Crystal, Space group, System, Method, Remark, Energy of the overall reaction per atom removed [eV]
"fluorinated bixbyite In2O3(111), with 3.4 F per nm²", -, "reaction In* + 3 F* + CH3OH(g) → In vacancy + InF2(OCH3)(g) + HF(g) at a top In atom (originally bonded to 3 O and 3 F), 1.78 nm² cell", ωB97M-V//r2SCAN+rVV10, r2SCAN+rVV10 missed its lab check on which materials etch, 6.98
HfF4(s), C2/c, etch reaction HfF4(s) + CH3SH(g) → HfF3(SCH3)(g) + HF(g), rev-vdW-DF2//r2SCAN+rVV10, only r2SCAN+rVV10 has a lab check's verdict, 2.91
"GaF3(01-12), fivefold site", -, "reaction Ga* + 3 F* + 3 Sn(acac)2(g) → Ga vacancy + Ga(acac)3(g) + 3 SnF(acac)(g) at a top Ga atom (originally bonded to 5 F), 2.01 nm² surface cell", HSE06-D3(BJ)//r2SCAN+rVV10, r2SCAN+rVV10 missed its lab check on which materials etch, 2.39
anatase TiO2(101) after fluorination to 10.3 F nm⁻², -, "reaction Ti* + 4 F* + 3 Hhfac(g) → Ti vacancy + TiF(hfac)3(g) + 3 HF(g) at a top Ti atom (originally bonded to 4 O and 2 F), 1.16 nm² surface cell", RPBE//r2SCAN+rVV10, r2SCAN+rVV10 missed its lab check on which materials etch; the last uptake includes an O atom's return to its site, 2.98
HfF4(100), -, "reaction Hf* + 4 F* + 4 HCl(g) → Hf vacancy + HfCl4(g) + 4 HF(g) at a top Hf atom (originally bonded to 6 F), 1.52 nm² cell", ωB97M-V//r2SCAN+rVV10, r2SCAN+rVV10 missed its lab check on which materials etch, 4.44
MgCl2(s), R-3m, etch reaction MgCl2(s) + 2 THF(g) → MgCl2(THF)2(g), HSE06-D3(BJ)//r2SCAN+rVV10, only r2SCAN+rVV10 has a lab check's verdict, 0.38
fluorinated m-HfO2(-111) with 18.3 F/nm², -, "reaction Hf* + 4 F* + HI(g) → Hf vacancy + HfF3I(g) + HF(g) at a top Hf atom (originally bonded to already come out onto the surface, 6.3 Å from its site, and has 6 F), after surface restructuring, in a cell of 1.31 nm²", ωB97M-V//r2SCAN+rVV10, "r2SCAN+rVV10 missed its lab check on which materials etch; the surface has many rebuilt forms, and lower ones may exist; the surface is metastable, as it has a lower form", 3.27
bare a-Al2O3 slab, -, "reaction Al* + 3 HCl(g) + pyridine(g) → Al vacancy holding 3 H + AlCl3(py)(g) (py = pyridine) at a top Al atom (originally bonded to 3 O), 1.11 nm² surface cell", r2SCAN+rVV10, not checked against measurements; one patch of a glass that a learned potential made, -3.95
LaF3(s), P-3c1, etch reaction LaF3(s) + C2H6(g) → LaF2(C2H5)(g) + HF(g), ωB97M-V//r2SCAN+rVV10, only r2SCAN+rVV10 has a lab check's verdict, 7.52
SrF2(111) surface, -, "reaction Sr* + 2 F* + 2 Al(CH3)3(g) → Sr vacancy + Sr(CH3)2(g) + 2 AlF(CH3)2(g) at a top Sr atom (originally bonded to 7 F), 1.29 nm² surface cell", HSE06-D3(BJ)//r2SCAN+rVV10, r2SCAN+rVV10 missed its lab check on which materials etch, 7.97
LaCl3(10-10), -, "reaction La* + 3 Cl* + 2 NH3(g) → La vacancy + LaCl3(NH3)2(g) at a top La atom (originally bonded to 8 Cl), 1.96 nm² cell", ωB97M-V//r2SCAN+rVV10, not checked against measurements, 3.07
F-terminated β-Ga2O3(010) (11.6 F/nm²), -, "reaction Ga* + 3 F* + Sn(acac)2(g) → Ga vacancy + GaF2(acac)(g) + SnF(acac)(g) at a top Ga atom (originally bonded to 3 F and 2 O), 1.37 nm² surface cell", ωB97M-V//r2SCAN+rVV10, "r2SCAN+rVV10 missed its lab check on which materials etch; the surface is metastable, as it has a lower form", 3.65